DFT results

crystal & symmetry & method & result \\
\hline
LaPdBi & P6$_3$mc, #186 & r²SCAN+rVV10 & electric field gradient V$_{zz}$ at La 2.18 ×10²¹ V/m²; EFG asymmetry (La) 0.00; size of the La NMR quadrupolar coupling C$_Q$ 10.8 MHz; highest-frequency La NQR line 2.32 MHz; electric field gradient V$_{zz}$ at Pd 3.87 ×10²¹ V/m²; EFG asymmetry (Pd) 0.00 \\
Ti2TaZn & P4/mmm & r2SCAN meta-GGA & electric field gradient V$_{zz}$ at Ti 2.11 ×10²¹ V/m²; EFG asymmetry (Ti) 0.79; size of the Ti NMR quadrupolar coupling C$_Q$ 12.6 MHz; highest-frequency Ti NQR line 2.53 MHz; electric field gradient V$_{zz}$ at Ta -4.98 ×10²¹ V/m²; EFG asymmetry (Ta) 0.00 \\
Ag$_2$NiMn$_2$S$_6$ & C2/m, #12 & r2SCAN meta-GGA & electric field gradient V$_{zz}$ at Ag -19.8 ×10²¹ V/m²; EFG asymmetry (Ag) 0.04; electric field gradient V$_{zz}$ at Ni -1.30 ×10²¹ V/m²; EFG asymmetry (Ni) 0.83; size of the Ni NMR quadrupolar coupling C$_Q$ 5.08 MHz; highest-frequency Ni NQR line 2.82 MHz \\
RbKF$_3$ & Imma, #74 & r2SCAN meta-GGA & electric field gradient V$_{zz}$ at Rb 5.46 ×10²¹ V/m²; EFG asymmetry (Rb) 0.93; size of the Rb NMR quadrupolar coupling C$_Q$ 17.6 MHz; highest-frequency Rb NQR line 10.0 MHz; electric field gradient V$_{zz}$ at K 1.08 ×10²¹ V/m²; EFG asymmetry (K) 0.78 \\
Th$_2$GeSe & R$\bar{3}$m, #166 & r²SCAN+rVV10 & electric field gradient V$_{zz}$ at Th 3.25 ×10²¹ V/m²; EFG asymmetry (Th) 0.00; size of the Th NMR quadrupolar coupling C$_Q$ 245 MHz; highest-frequency Th NQR line 73.4 MHz; electric field gradient V$_{zz}$ at Ge 1.57 ×10²¹ V/m²; EFG asymmetry (Ge) 0.00 \\
Rb$_2$Nb(IO$_3$)$_6$ & R$\bar{3}$, #148 & r2SCAN meta-GGA & electric field gradient V$_{zz}$ at Rb 2.77 ×10²¹ V/m²; EFG asymmetry (Rb) 0.05; size of the Rb NMR quadrupolar coupling C$_Q$ 8.93 MHz; highest-frequency Rb NQR line 4.47 MHz; electric field gradient V$_{zz}$ at Nb -11.2 ×10²¹ V/m²; EFG asymmetry (Nb) 0.70 \\
Cs2HgIn2Cl6 & P-1 & r²SCAN+rVV10 & electric field gradient V$_{zz}$ at Cs 3.18 ×10²¹ V/m²; EFG asymmetry (Cs) 0.47; size of the Cs NMR quadrupolar coupling C$_Q$ 0.264 MHz; highest-frequency Cs NQR line 0.055 MHz; electric field gradient V$_{zz}$ at In -15.6 ×10²¹ V/m²; EFG asymmetry (In) 0.27 \\
ordered Cs$_{0.5}$Rb$_{0.5}$ReO$_4$ & R$\bar{3}$m, #166 & r2SCAN meta-GGA & electric field gradient V$_{zz}$ at Cs -0.35 ×10²¹ V/m²; EFG asymmetry (Cs) 0.06; size of the Cs NMR quadrupolar coupling C$_Q$ 0.029 MHz; highest-frequency Cs NQR line 0.006 MHz; electric field gradient V$_{zz}$ at Rb -7.75 ×10²¹ V/m²; EFG asymmetry (Rb) 0.00 \\
CaPbSe2 & P4/mmm & r²SCAN+rVV10 & electric field gradient V$_{zz}$ at Ca 0.034 ×10²¹ V/m²; EFG asymmetry (Ca) 0.00; size of the Ca NMR quadrupolar coupling C$_Q$ 0.034 MHz; highest-frequency Ca NQR line 0.007 MHz; electric field gradient V$_{zz}$ at Pb 0.33 ×10²¹ V/m²; EFG asymmetry (Pb) 0.00 \\
TmTiO$_3$Cl & C2/m, #12 & r2SCAN meta-GGA & electric field gradient V$_{zz}$ at Ti -2.91 ×10²¹ V/m²; EFG asymmetry (Ti) 0.85; size of the Ti NMR quadrupolar coupling C$_Q$ 17.4 MHz; highest-frequency Ti NQR line 3.43 MHz; electric field gradient V$_{zz}$ at Cl 1.11 ×10²¹ V/m²; EFG asymmetry (Cl) 0.19 \\
RbMgRhF$_6$ & Imma, #74 & r2SCAN meta-GGA & electric field gradient V$_{zz}$ at Rb 0.50 ×10²¹ V/m²; EFG asymmetry (Rb) 0.86; size of the Rb NMR quadrupolar coupling C$_Q$ 1.61 MHz; highest-frequency Rb NQR line 0.899 MHz; electric field gradient V$_{zz}$ at Mg -1.65 ×10²¹ V/m²; EFG asymmetry (Mg) 0.04 \\
Hf$_4$C$_2$As & Cmcm, #63 & r2SCAN meta-GGA & electric field gradient V$_{zz}$ at C -0.66 ×10²¹ V/m²; EFG asymmetry (C) 0.17; electric field gradient V$_{zz}$ at As -9.32 ×10²¹ V/m²; EFG asymmetry (As) 0.76; size of the As NMR quadrupolar coupling C$_Q$ 70.1 MHz; highest-frequency As NQR line 38.3 MHz \\
C$_{18}$H$_{48}$GeSi$_3$Sn & R3, #146 & r²SCAN+rVV10 & electric field gradient V$_{zz}$ at Si 1.70 ×10²¹ V/m²; EFG asymmetry (Si) 0.08 \\
Zr$_2$TiS$_4$ & C2/m, #12 & r2SCAN meta-GGA & electric field gradient V$_{zz}$ at Zr -5.15 ×10²¹ V/m²; EFG asymmetry (Zr) 0.11; size of the Zr NMR quadrupolar coupling C$_Q$ 21.9 MHz; highest-frequency Zr NQR line 6.56 MHz; electric field gradient V$_{zz}$ at Ti -4.84 ×10²¹ V/m²; EFG asymmetry (Ti) 0.85 \\
Zr$_3$NiIr$_2$Zn$_3$ & P$\bar{6}$2m, #189 & r2SCAN meta-GGA & electric field gradient V$_{zz}$ at Zr 5.22 ×10²¹ V/m²; EFG asymmetry (Zr) 0.18; size of the Zr NMR quadrupolar coupling C$_Q$ 22.2 MHz; highest-frequency Zr NQR line 6.62 MHz; electric field gradient V$_{zz}$ at Ni 1.33 ×10²¹ V/m²; EFG asymmetry (Ni) 0.00 \\
TlNiInBr$_6$ & P312, #149 & r²SCAN+U+rVV10 & electric field gradient V$_{zz}$ at In 0.82 ×10²¹ V/m²; EFG asymmetry (In) 0.00; size of the In NMR quadrupolar coupling C$_Q$ 15.4 MHz; highest-frequency In NQR line 2.56 MHz; electric field gradient V$_{zz}$ at Br -24.5 ×10²¹ V/m²; EFG asymmetry (Br) 0.51 \\